[r²SCAN] potassium tantalum niobium oxide K₃Ta₂NbO₉ (P4/mmm): C33 = 448.7 GPa, C44 = 105.5 GPa
[PBEsol] SrPdO2 (P4/mmm): C33 = 142.5 GPa, C44 = 42.81 GPa, Hill-averaged Poisson ratio = 0.286, isotropic aggregate V_P = 5.487 km s⁻¹, transverse sound velocity v_t of the polycrystalline aggregate = 3.005 km s⁻¹, Debye characteristic temperature from elastic data = 415.4 K
[rev-vdW-DF2] Be (P6₃/mmc): C33 = 369.4 GPa, C44 = 165.5 GPa, Hill-averaged Poisson ratio = 0.057, isotropic aggregate V_P = 13.13 km s⁻¹, transverse sound velocity v_t of the polycrystalline aggregate = 8.998 km s⁻¹, Debye characteristic temperature from elastic data = 1463 K [observed: C33 336.4 GPa (hcp, single crystal), C44 162.5 GPa (single crystal, 298 K, adiabatic), Poisson's ratio 0.05 (hexagonal), longitudinal speed of sound 12678 m/s (hcp, polycrystal), transverse speed of sound 8.9 km/s, Debye temperature 1440 K (hcp)]
[PBE] barium calcium silicide BaCaSi₄ (P-3m1): C33 = 68.82 GPa, C44 = 42.15 GPa
[PBE] SnSi4Ge5 (I-4m2): C33 = 116.8 GPa, C44 = 57.80 GPa, Hill-averaged Poisson ratio = 0.206, calculated Vickers hardness (empirical relation) = 7.368 GPa, isotropic aggregate V_P = 5.589 km s⁻¹, transverse sound velocity v_t of the polycrystalline aggregate = 3.400 km s⁻¹
[PBE+D3(BJ)] β-GaSe: C33 = 38.56 GPa, C44 = 9.29 GPa, Hill-averaged Poisson ratio = 0.251
[PBEsol] wurtzite AsGa: C33 = 141.9 GPa, C44 = 33.49 GPa
[PBE] Cs-K-Au compound CsKAu₂ (P4/mmm): C33 = 16.83 GPa, C44 = 6.88 GPa